Simulation summary

Pt5AgSi (space group P4/mmm) | TM | density of states within about 0.4 eV of the Fermi energy 0.723 states/eV per atom
IrV3Zr2 (space group P63/mmc) | vdW-DF-C09 | calculated E_gap 0.00 eV
ZnTi2N MAX phase, Pd(Zn), 1 of 8 replaced | HSE06 hybrid DFT | density of states within about 0.4 eV of the Fermi energy 0.358 states/eV per atom
(110) VW2Ta2C5 surface (space group I4/mmm), 6.5 Å slab | r2SCAN meta-GGA | work function Φ 3.89 eV
(100) FeNb2 surface (space group I4/mcm), 9.0 Å slab | DFT (PBEsol) | work function Φ 3.44 eV
Hf3Au5 (space group P4/mmm), (110) surface, 12.4 Å film | r2SCAN+rVV10 (remark: doubtful: it includes the strain energy of another functional's geometry) | E_surf 1.65 J/m2
Ga3In3P2As4 (space group P3m1), V(In)⁰ (next to 1 As and 3 P), 48-atom supercell | DFT-LDA (remark: doubtful) | net μ_spin per cell 0.924 μ_B
Cd3Zn2S5 (space group Imm2), (100) surface, 5.9 Å film | HSE06 hybrid DFT | electron affinity χ 3.58 eV
Rh2MnTi (space group P4/mmm), Cu(Mn), 1 of 8 replaced | r2SCAN meta-GGA | substitution energy E_sub 0.77 eV
ordered CuTe0.125Se0.375S0.5 (space group P1) | HSE06 hybrid DFT | calculated E_gap 0.00 eV
FeN2 (space group Pnnm), Ni(Fe), 1 of 8 replaced | vdW-DF2 | substitution energy E_sub 0.30 eV
(11-20) Al4Cu3 surface (space group R-3m), 4.2 Å slab | PET-OMat-S (machine-learned potential) | E_surf 1.24 J/m2
(100) AlCu4 surface (space group I4/m), 8.6 Å slab | r2SCAN meta-GGA | E_surf 1.84 J/m2
ScPt2Zn2Ga2 (space group R-3m), (0001) surface, 13.8 Å film | DFT (PBEsol) | calculated E_gap 0.00 eV
SrCa3Ir2Au2In8 (space group Cm) | HSE06 hybrid DFT | calculated E_gap 0.00 eV
Mo3Zn2O8 (space group P63mc), Si(O) (next to 2 Mo and 1 Zn), 1 of 16 replaced | DFT (PBEsol) (remark: doubtful: the reference from which the result counts may be unsound) | substitution energy E_sub 3.80 eV